DFT (r2SCAN) predicts that InGa3P4 [Pmm2] has a calculated direct band gap of 1.748 eV.

DFT (PBEsol) gives ZnTe (+2.25% [001]/[110] shear strain) a strain energy of 1.421 meV atom⁻¹ and a shear stress of 0.728 GPa.

optB88-vdW gives Bi2PS [R-3m] a near-Fermi-level density of states (DOS, window half-width ≈ 0.2 eV) of 0.509 states/eV per atom and an avg. Fermi velocity v_F of 8.264 10⁵ m/s.

HISS predicts that GaAuV4 [Cmmm] has a volume per atom of 14.0 Å³ per atom.

hybrid DFT (HSE06) predicts that ScPtPdIn [F-43m] (-2.4% biaxial strain in the (111) plane) has a volume per atom of 17.0 Å³ per atom.

DFT (PBEsol) predicts that ZnPt2Sc2 [C2/m] has a near-Fermi-level density of states (DOS, window half-width ≈ 0.4 eV) of 0.626 states/eV per atom and a highest Gamma-point phonon wavenumber of the calculated cell of 272.2 1/cm.

DFT (r2SCAN) predicts that Ba2HFBr2 [P-4m2] has a formation energy of -2.62 eV per atom.

MEAM (force field) gives MnFe2Ni [I4/mmm] a volume per atom of 11.8 Å³ per atom.

hybrid DFT (HSE06) gives AlGa3InP5 [R3m] (keeping the InGa3AlAs5 lattice) a calculated energy gap of 1.35 eV.

DFT (PBEsol) gives PbSWO6 [P3] a frequency of the lowest Γ-point optical mode (negative values denote imaginary frequencies) of 72.39 1/cm, an orientationally averaged electronic relative permittivity ε_r,∞ of 4.323, a directionally averaged long-wavelength refractive index of 2.079 and an optical anisotropy Δn (n_e − n_o) of -0.260.

PBE0-1/3 predicts that PtSr2O4 [Cmmm] (keeping the Ca2PtO4 lattice) has a calculated energy gap of 4.13 eV.

DFT (r2SCAN) predicts that MnNb5 [Cmmm] has a frequency of the lowest Γ-point optical mode (negative values denote imaginary frequencies) of 130.8 1/cm.

hybrid DFT (HSE06) predicts that ZnCu2SiSe2Te2 [Fmm2] has a calculated direct band gap of 1.075 eV.

PET-MAD-S 1.6 (machine-learned potential) gives Au4NaCs3 [Pm-3m] a volume per atom of 41.9 Å³ per atom.

DFT-LDA predicts that CuPdO2 [R-3m] has a near-Fermi-level density of states (DOS, window half-width ≈ 0.2 eV) of 0.783 states/eV per atom, an avg. Fermi velocity v_F of 3.074 10⁵ m/s, a G_H of 53.91 GPa, an isotropic Young's modulus in the Voigt–Reuss–Hill (VRH) scheme of 148.4 GPa, a C11 of 224.1 GPa and a C12 of 138.0 GPa.

hybrid DFT (HSE06) predicts that SnPb3Se3Te [R3m] (remark: without LO-TO splitting) has an ω_max(Γ) of 152 1/cm.

LDA (VWN) gives BeRbSb [P-6m2] a harmonic mean of the directional hole effective masses of 0.309 m_e.

PET-MAD-S 1.6 (machine-learned potential) gives Al2GaAs3 [I-4m2] (-2% uniaxial strain parallel to [001]) a volume per atom of 22.7 Å³ per atom.

DFT (r2SCAN) gives KRbCs2Cl3F [Pm] an electron effective mass m* of 0.45 m_e.

DFT (PBEsol) predicts that Ga2BAs3 [P3m1] has a compression modulus of 82 GPa.

DFT-LDA gives Ru3Ti2Y [P4/mmm] a near-Fermi-level density of states (DOS, window half-width ≈ 0.2 eV) of 0.350 states/eV per atom.

GW (G0W0@r²SCAN) predicts that ZnCdMg2O4 [P-4m2] has a calculated energy gap of 3.24 eV.

PET-OMAD-S+D3(BJ) (machine-learned potential) predicts that Ti2ZrSe3H3I3 [Cm] has a formation energy of -1.00 eV per atom.

hybrid DFT (HSE06) predicts that YSc2AlN4 [R3m] has a calculated direct band gap of 2.456 eV.